Compound; Symmetry; Case; Method; Electronic DOS in a window of about ±0.2 eV centered on the Fermi energy [states/eV per atom]
orthorhombic Ge4 Pb3 Si1; Amm2; -; HSE06; 0.085
tetragonal Pt1 Si2 V2; P4/mbm; at the lattice parameters of PtNi2Si2; OFR2; 0.717